Simulation summary

TiNbRu2 (110) [P4/mmm, no. 123], film thickness 8.6 Å
functional: DFT-PBE
density of states N(E) averaged over approximately EF ± 0.2 eV: 0.765 states/eV per atom

Pt3SSe5 [P31m], sheet, 3 layers
functional: DFT (LDA)
remark: doubtful
electron affinity: 5.2 eV

RuFe2 [Fmmm, no. 69]
functional: DFT-PBE
heat of formation: 0.2 eV/atom

Sr4H3F5 [P-43m, no. 215]
functional: DFT (r2SCAN)
incompressibility: 60 GPa

Ga2SeS [P3m1, no. 156], Br incorporated on the Se sublattice (site 1 of 2), 1 out of 8
functional: PBE+D3(BJ)
remark: doubtful: the moment doesn't fit the electron count, so bands are partly filled on this k-mesh
total magnetic moment per cell: 0.559 μ_B
maximum local spin moment: 0.031 μ_B

Sb4S3Se3 [Pmc21, no. 26]
functional: PBE+D3(BJ)
unit-cell edge length a: 3.915 angstrom
cell length b: 11.12 angstrom
cell parameter along the c axis: 11.33 angstrom
density: 5.524 g/cc
⟨dNN⟩: 2.622 angstrom
average spacing between adjacent layers: 5.665 angstrom

SnO2 (tin dioxide) [P3121, no. 152], (10-10) surface plane, film thickness 10.6 Å
functional: PBE0@PBE
computed band-gap energy: 3.6 eV
observed: bulk SnO2 (P42/mnm): band gap 3.5 eV (approximate)

Ir (iridium)
functional: DFT (r2SCAN)
density of states N(E) averaged over approximately EF ± 0.4 eV: 0.912 states/eV per atom